formula; symmetry; case; method; density of states within about 0.2 eV of the Fermi energy [states/eV per atom]
hexagonal BrGa2Sb; P-6m2, no. 187; at the lattice parameters of Ga2SbCl; rev-vdW-DF2; 0.242